Formula; System; Functional; Remark; Oxygen-17 quadrupolar coupling C_Q [MHz]; Asymmetry parameter η of the electric field gradient tensor
amorphous mixed oxide of indium, gallium and zinc in the atomic proportions 1:1:2; O atom (bonded to 3 In and 1 Zn at 1.94 to 2.34 Å), melt-quench model no. 1, without defects; r2SCAN meta-GGA; "such values missed their lab check; a learned potential made the glass"; -2.80; 0.20